compound & symmetry & case & functional & result \\
\hline
K2HgZn2SnTe6 & C2/c & - & r²SCAN+rVV10 & formation enthalpy -0.61 eV/atom \\
K5InSe4 & Pmn21 & (230) face & r²SCAN+rVV10 & surface energy γ 0.29 J m-2 \\